DFT results

- GdZnTl in P6₃/mmc, No. 194, +1.6% biaxial (0001) strain at constant perpendicular cell length: GGA-PBEsol largest on-site spin moment 6.886 μB, mean biaxial stress (tension positive) 2.653 GPa